Calculated properties

Formula & Symmetry & Case & Theory & Remark & Result & lab value \\
\hline
SbAlPAs & P3m1 & - & PET-OMAD-S (machine-learned potential) & - & mean atomic volume 26.5 Å³/atom & - \\
LaAlSc2O6 & P4/mmm & - & GGA-PBEsol & doubtful & mean density of states in a window of roughly ±0.2 eV centred on E$_{F}$ 0.408 states/eV per atom & - \\
NiSn & Pnma & -2.25% uniaxial strain along [001] & LDA & - & mean density of states in a window of roughly ±0.2 eV centred on E$_{F}$ 0.277 states/eV per atom; strain energy per atom 0.447 meV atom⁻¹; σ (uniaxial, tension positive) -0.475 GPa & - \\
VTi$_{2}$ZrN$_{4}$ & P2/m, No. 10 & - & GGA-PBE & - & mean density of states in a window of roughly ±0.2 eV centred on E$_{F}$ 0.398 states/eV per atom; spin polarisation of the electronic states near the Fermi level -4.31 %; maximum spin magnetic moment on a single atom 1.331 Bohr magnetons & - \\
GaB$_{2}$N$_{2}$P & Cm, No. 8 & - & PET-OMat-S (machine-learned potential) & - & formation enthalpy -0.38 eV per atom & - \\
SnSi$_{7}$ & Amm2, No. 38 & biaxially strained by +2% in the (001) plane, cell otherwise fixed & GFN1-xTB (tight binding) & - & lowest Γ-point phonon frequency excluding acoustic modes (imaginary reported as negative) 55.12 1/cm & - \\
TiMoCN & P3m1, No. 156 & in the ZrMoCN lattice & r²SCAN & - & mean density of states in a window of roughly ±0.2 eV centred on E$_{F}$ 0.542 states/eV per atom; ⟨v$_{F}$⟩ 2.739 10⁵ m/s & - \\
Al$_4$GaInN$_6$ & P3m1 & at 5 GPa & GGA-PBEsol & - & reciprocal of the direction-averaged inverse hole effective mass 0.784 m_0 & - \\
InScNP & P3m1, No. 156 & in the InScNAs lattice & GGA-PBE & - & lowest Γ-point phonon frequency excluding acoustic modes (imaginary reported as negative) 93.54 1/cm & - \\
half-Heusler ZrCoAs & - & - & GGA-PBE & - & D$_{calc}$ 7.506 g/cc; average distance from each atom to its closest neighbor 2.529 Å; lattice constant a 5.840 Å; average of the 4 shortest interatomic distances from the As site 2.529 Å & - \\
ScTaO4 & P-4m2 & at 10 GPa & GGA-PBE & - & reciprocal of the direction-averaged inverse hole effective mass 1.096 m_0 & - \\
TaMo5N6 & C2/m & -2.4% uniaxial strain along [010] & PET-MAD-S 1.6 (machine-learned potential) & - & strain energy per atom 6.251 meV atom⁻¹; σ (uniaxial, tension positive) -8.341 GPa & - \\
Ba$_{2}$TiRuO$_{6}$ & P4/mmm, No. 123 & - & r²SCAN & - & total DOS at the Fermi energy 0.133 states/eV per atom & - \\
Ta2AsP & Imm2 & +4.5% uniaxial strain along [010] & LDA & doubtful: the average over energy may be far from the value at the Fermi level itself, and can even change the other way & mean density of states in a window of roughly ±0.2 eV centred on E$_{F}$ 0.145 states/eV per atom & - \\
Zr$_{2}$CO & Imma, No. 74 & - & SevenNet-0 (machine-learned potential) & - & formation enthalpy -1.71 eV per atom & - \\
MgCd$_{2}$ZnS$_{4}$ & Cm, No. 8 & - & PET-OMat-S (machine-learned potential) & without LO-TO splitting & maximum zone-center phonon frequency (no LO-TO splitting) 332 1/cm & - \\
MoW$_{3}$S$_{8}$ & Imm2, No. 44 & -1% equibiaxial strain in (010) & LDA & - & mean atomic volume 16.6 Å³/atom & - \\
BaZrO$_{2}$I$_{2}$ & P4mm, No. 99 & in the SrZrO$_{2}$I$_{2}$ lattice & HSE06@PBE & - & calculated bandgap 2.09 eV & - \\
SiC & P$\bar{6}$m2, No. 187 & - & PET-MAD-S 1.6 (machine-learned potential) & - & relative energy vs. the R3m polymorph 1413 meV atom⁻¹ & - \\
β-pyrochlore CsOs$_{2}$O$_{6}$ & - & 6 GPa & r²SCAN & - & mean atomic volume 14.0 Å³/atom & - \\
InGa5N6 & Cm & -0.5% biaxial strain in the (001) plane & SevenNet-0 (machine-learned potential) & - & mean atomic volume 12.3 Å³/atom & - \\
K2SnCl6 & Fm-3m & +1.2% uniaxial strain along [110] & GW (G0W0@PBE) & - & calculated bandgap 4.68 eV & - \\
BaCd$_{3}$Se$_{4}$ & Pm$\bar{3}$m, No. 221 & - & MACE-MPA-0 (machine-learned potential) & - & mean atomic volume 27.8 Å³/atom & - \\
HfN & P6$_{3}$/mmc, No. 194 & - & GGA-PBE & - & formation enthalpy -1.65 eV per atom & HfN (Fm-3m): formation enthalpy -369.3 kJ/mol, or -1.914 eV/atom (298 K) \\
WO3 & P1 & - & HSE06@PBE & - & calculated bandgap 4.47 eV & WO3 (monoclinic, P21/c): band gap 2.8 eV \\
In$_{2}$CuO$_{4}$ & I4/mmm, No. 139 & - & GGA-PBEsol & - & calculated bandgap 0.00 eV & - \\
Cu$_{2}$CdSnO$_{4}$ & P$\bar{3}$m1, No. 164 & 16 GPa & PET-OMat-S (machine-learned potential) & - & mean atomic volume 13.2 Å³/atom & - \\
ZrTaNb$_{2}$N$_{4}$ & R$\bar{3}$m, No. 166 & - & GGA-PBEsol & - & calculated bandgap 0.00 eV & - \\
Bi2Te3 & - & sheet & r²SCAN & - & lattice constant a 4.405 Å; average distance from each atom to its closest neighbor 3.106 Å; geometric thickness (center to center of the outermost atoms) 7.538 Å & - \\
MgZn$_{3}$O$_{4}$ & Cm, No. 8 & +4.5% equibiaxial strain in (001) & GGA-PBE & - & longest O–neighbour distance in the first coordination sphere 2.049 Å; perpendicular strain ε$_{⊥}$ along the (001) normal -5.044 % & - \\
CdHgZn$_{2}$S$_{4}$ & Cm, No. 8 & - & AM05 & - & lowest Γ-point phonon frequency excluding acoustic modes (imaginary reported as negative) 25.13 1/cm & - \\
Sc$_{4}$InN$_{5}$ & I4/m, No. 87 & +1% equibiaxial strain in (001) & LDA & - & calculated bandgap 0.89 eV & - \\